Calculated properties

## La₂Ba₂NaAsS₄ (C2/m, monoclinic)
r²SCAN results
calculated direct band gap: 1.05 eV

## Cs4HgGa12Sb6P4 (R-3)
HSE06 results
calculated direct band gap: 0.26 eV